First-principles data

Calculations on PdAu intermetallic (space group C2/m) with HSE12s yield a calculated bandgap of 0.00 eV. With HSE06, we obtain for CaWO4 (space group I41/a) (+2% uniaxial strain along [001]) a calculated bandgap of 5.84 eV. With PBE0, we obtain for Al₄C₂SSe (space group I-4) a calculated bandgap of 2.96 eV. Calculations on NaCd2AlSe3S (space group Cm) with PBEsol yield a calculated bandgap of 1.42 eV. With optB88-vdW, we obtain for NaLuPo₂ (space group R-3m) (ε_[11-20] = +2.4%, uniaxial) a calculated bandgap of 1.05 eV. Calculations on hafnium platinum sulfide (HfPt₄S₁₀) (space group C2/m) with M06-SX yield a calculated bandgap of 1.83 eV. Calculations on V₂CGe (space group R-3m) with LDA yield a calculated bandgap of 0.00 eV. When V2CGe (MAX phase, P63/mmc) is measured, the band gap is 0 eV (a metal, no gap). With PBEsol+DMFT, we obtain for CdRh2Al (space group Fm-3m) a calculated bandgap of 0.00 eV. Calculations on gold cobalt phosphide (AuCoP) (space group P4/nmm) with r2SCAN yield a calculated bandgap of 0.00 eV. Calculations on NaClF₆ (space group R-3) with HSE06 yield a calculated bandgap of 4.17 eV. With HSE12, we obtain for Rb2AgSb (space group Cmcm) a calculated bandgap of 1.97 eV. With PBE0, we obtain for ordered In₀.₅Ga₀.₅S (space group C2) a calculated bandgap of 1.92 eV. With HSE06, we obtain for Cd2HgZnSe3S (space group Pmm2) (-1.2% biaxial strain in the (001) plane) a calculated bandgap of 1.10 eV. With PBEsol+D3(BJ), we obtain for Ba₂Ag₂SeTeF₂ (space group P4mm) ((100) biaxial strain, ε = +3%) a calculated bandgap of 1.17 eV. Calculations on LiInSe2 (space group I-42d) (on the lattice of LiGaSe2) with evGW0@r2SCAN yield a calculated bandgap of 3.31 eV. Measurements on unstrained LiInSe2 (orthorhombic, Pna21) find a band gap of 2.86 eV (direct). With r2SCANh, we obtain for InAl₃P₂As₂ (space group Cmm2) a calculated bandgap of 2.12 eV. Calculations on Se₂I (space group C2/m) with PBEsol+D3 yield a calculated bandgap of 0.33 eV. Calculations on potassium rubidium indium fluoride (KRb₂InF₄) (space group Pm) with TASK yield a calculated bandgap of 5.03 eV. With r2SCAN, we obtain for beryllium cadmium zinc sulfide (Be₃Cd₂Zn₂S₇) (space group R3m) (at the lattice parameters of Be₃Cd₂Zn₂Se₇) a calculated bandgap of 2.04 eV. Calculations on B2 RuZr (space group Pm-3m) with rev-vdW-DF2 yield a calculated bandgap of 0.00 eV. Calculations on LaPd₂Pt₂Ag intermetallic (space group Imm2) (at the lattice parameters of SrPd₂Pt₂Ag) with HSEsol yield a calculated bandgap of 0.00 eV. With mBJ, we obtain for tetragonal SiS2 (space group I-42d) (+1.6% biaxial strain in the (001) plane) a calculated bandgap of 4.27 eV. With r2SCAN, we obtain for tantalum ruthenium vanadium nitride (Ta₂Ru₃VN₆) (space group P-6m2) a calculated bandgap of 0.00 eV. Calculations on Ti₂Ni₂GeSi (space group R3m) (at the lattice parameters of Ti₂Pt₂GeSi) with r2SCAN yield a calculated bandgap of 0.63 eV.